First-principles data

compound & symmetry & method & remark & result & observed \\
\hline
Ba$_{4}$WN$_{4}$I$_{2}$ & No. 4 & r2SCAN+rVV10 & - & per-atom electron population of the occupied Ba(5p) states 6.0; band center ε_5p − E$_{VBM}$ of occupied Ba states -12.14 eV; per-atom electron population of the occupied W(5d) states 4.0; band center ε_5d − E$_{VBM}$ of occupied W states -2.81 eV; per-atom electron population of the occupied N(2p) states 4.4; band center ε_2p − E$_{VBM}$ of occupied N states -1.44 eV & - \\
Nb12AlSn3 & Pmmm & r²SCAN & metallic, and in good metals electrons carry most of the heat & ratio of bulk modulus to shear modulus 4.35; longitudinal speed of sound 5.11 km/s; shear sound velocity 2.15 km/s; average sound speed v$_{avg}$ 2.43 km/s; Debye temperature 274 K; glass limit of κ$_{lat}$ 0.75 W m-1 K-1 & - \\
Ag2Zn3Ga3 & C2/m & r²SCAN & - & formation enthalpy 0.06 eV/atom & - \\
C$_{9}$H$_{20}$LiN$_{3}$O$_{2}$S & No. 2 & r2SCAN+rVV10 & - & avg. Bader vol. (Li) 3.2 Å^3; avg. Bader vol. (C) 9.4 Å^3; avg. Bader vol. (O) 18.7 Å^3; avg. Bader vol. (N) 15.1 Å^3; avg. Bader vol. (H) 6.9 Å^3; avg. Bader vol. (S) 6.9 Å^3 & - \\
ScTi$_{2}$NbN$_{4}$ & No. 10 & r²SCAN & - & volume 10.2 Å³/atom & - \\
Tl$_{4}$Sn$_{5}$S$_{12}$ & No. 2 & HSE & - & calculated band-gap energy 2.08 eV & band gap 1.51 eV \\
Na$_{2}$Cd(PO$_{4}$)F & No. 62 & r2SCAN + spin-orbit coupling & - & hole-band spin splitting 0.00 meV; coefficient α of the SOC-induced valence-band spin splitting 0.00 eV Å; CB spin splitting 0.00 meV; spin-splitting coefficient α$_{CB}$ 0.00 eV Å & - \\
Zr3Ag & Imm2 & r²SCAN & - & shortest Zr–Ag bond length 2.91 angstrom & - \\